Calculated properties

According to CCSD(T)//ωB97X-D3(BJ), the gas-phase dissociative electron attachment e⁻ + Ru(acac) → Ru⁻ + acac (acac: acetylacetonato) (remark: not checked against measurements; a ground state's spin is unsure; an atom's spin-orbit lowering may be too small) has a reaction threshold energy from thermochemistry at 0 K of 2.29 eV.

At the PBE0-D3(BJ)//ωB97X-D3(BJ) level, the gas-phase ion-pair formation e⁻ + TiF3(NMe2) → TiF2(NMe2)⁺ + F⁻ + e⁻ (remark: not checked against measurements) shows a reaction threshold energy from thermochemistry at 0 K of 9.97 eV.